At the RPBE ΔSCF on r2SCAN+rVV10 geometries level, an F atom (bonded to C; one of 2 alike) of intact adsorbed CF2 on O/TiN(111) (1 ML in bulk-continuation N sites, 1/3 of the O present as OH) (θ = 1.08 nm⁻²) (remark: its lab check passed, but had no case like this; an idealized termination; at best metastable, as a reacted form is lower) shows a core-level F 1s binding energy (from the Fermi level, calibrated to one measured line) of 686.74 eV.